crystal  symmetry  functional  result  expt.
TaAl2B4  R-3m  r2SCAN  density 6.63 g/cm³; cohesive energy 5.96 eV/atom; states at Fermi level 0.185 per eV per atom  -
Sm23Mg4Pt7  P63mc  r2SCAN  density 8.38 g/cm³; energy above competing phases -3 meV/atom; states at Fermi level 0.86 per eV per atom  -
Ag2GaAlTe4  I-4  r2SCAN+rVV10  density 5.64 g/cm³; energy above competing phases 0 meV/atom; cohesive energy 3.22 eV/atom  -
YPd6Sn  Fm-3m  r2SCAN  density 10.62 g/cm³; energy above competing phases 12 meV/atom; cohesive energy 4.68 eV/atom; states at Fermi level 0.20 per eV per atom  -
AgZnAl  P-3m1  r2SCAN  density 7.02 g/cm³; energy above competing phases 42 meV/atom; cohesive energy 2.64 eV/atom; states at Fermi level 0.27 per eV per atom  -
LiAgZnGeO4  Pc  r2SCAN  density 5.36 g/cm³; energy above competing phases 24 meV/atom; cohesive energy 4.20 eV/atom  -
La4SnBiON  Pmn21  r2SCAN  density 6.42 g/cm³; energy above competing phases 77 meV/atom  -
TlLa3O5  R-3m  r2SCAN  density 7.18 g/cm³; cohesive energy 6.29 eV/atom  -
Li3Ga4SbTe6  R3  r2SCAN  density 4.74 g/cm³; energy above competing phases 4 meV/atom; cohesive energy 2.97 eV/atom  -
Nb2SnC  R-3m  r2SCAN  density 7.98 g/cm³; cohesive energy 6.33 eV/atom; states at Fermi level 0.522 per eV per atom  Nb2SnC (P63/mmc): density 8.4 g/cm³ (theoretical density from lattice parameters)
Ti11IrO24  P2  r2SCAN+U  density 4.93 g/cm³; energy above competing phases 29 meV/atom  -
TaWN  P4/nmm  r2SCAN  density 16.88 g/cm³; energy above competing phases 78 meV/atom; cohesive energy 7.73 eV/atom; states at Fermi level 0.22 per eV per atom  -
Bi2B3Br3  I4/mcm  r2SCAN+rVV10  density 5.25 g/cm³; energy above competing phases 20 meV/atom; cohesive energy 3.94 eV/atom  -
CsRbNaPO4  P213  r2SCAN  density 3.92 g/cm³; cohesive energy 4.49 eV/atom  -
Mg4BeGa4  C2/m  r2SCAN  density 3.94 g/cm³; energy above competing phases 49 meV/atom; cohesive energy 2.55 eV/atom; states at Fermi level 0.26 per eV per atom  -
alpha-BaZn2As2  -  r2SCAN  density 5.96 g/cm³; energy above competing phases -113 meV/atom  -
Ca5Bi3  P63/mcm  r2SCAN+rVV10  density 5.36 g/cm³; energy above competing phases 11 meV/atom; cohesive energy 3.38 eV/atom; states at Fermi level 0.10 per eV per atom  -
Ba2BiRhO5  Cmcm  r2SCAN+rVV10  density 7.66 g/cm³; energy above competing phases 47 meV/atom; cohesive energy 5.02 eV/atom  -
Ti3VC4  R-3m  r2SCAN  density 5.14 g/cm³; energy above competing phases 12 meV/atom; cohesive energy 7.02 eV/atom; states at Fermi level 0.29 per eV per atom  -
Sc6Ti3C7  P-31m  r2SCAN  density 3.83 g/cm³; energy above competing phases 69 meV/atom; cohesive energy 6.41 eV/atom; states at Fermi level 0.17 per eV per atom  -
Sr4Th3Sn2As8  R-3m  HSEsol  density 6.53 g/cm³; energy above competing phases 1 meV/atom  -
BaRu2B2  I4/mmm  r2SCAN  density 6.63 g/cm³; energy above competing phases -43 meV/atom; cohesive energy 5.77 eV/atom; states at Fermi level 0.48 per eV per atom  -
ordered Sn0.25Ge0.5Si0.25  Pc  r2SCAN  density 4.92 g/cm³; cohesive energy 3.88 eV/atom  -
Ni7Nb16VO48  C2  r2SCAN+U  density 5.57 g/cm³; energy above competing phases 2 meV/atom  -
Mo2AlB2  P4/mbm  r2SCAN  density 7.38 g/cm³; energy above competing phases -2 meV/atom; cohesive energy 5.94 eV/atom; states at Fermi level 0.45 per eV per atom  -
double perovskite La2MgIrO6  -  r2SCAN  density 7.88 g/cm³; energy above competing phases -17 meV/atom; cohesive energy 6.15 eV/atom  -
Ir8Zn24B  P-1  r2SCAN  density 11.54 g/cm³; energy above competing phases 69 meV/atom; cohesive energy 3.17 eV/atom; states at Fermi level 0.31 per eV per atom  -
MnZrN  P4/nmm  r2SCAN  density 6.86 g/cm³; energy above competing phases 79 meV/atom; cohesive energy 5.79 eV/atom; states at Fermi level 0.49 per eV per atom  -
LuVO3 perovskite  -  r2SCAN  density 8.32 g/cm³; energy above competing phases -16 meV/atom; cohesive energy 6.74 eV/atom  -
antiperovskite Ca3SbN  -  r2SCAN+rVV10  density 3.77 g/cm³; cohesive energy 4.18 eV/atom  -
KZr2S3  P-3m1  r2SCAN  density 4.17 g/cm³; energy above competing phases 36 meV/atom; cohesive energy 5.27 eV/atom; states at Fermi level 0.24 per eV per atom  -
TlInS2  I-42d  r2SCAN+rVV10  density 5.80 g/cm³; energy above competing phases 72 meV/atom; cohesive energy 3.43 eV/atom  -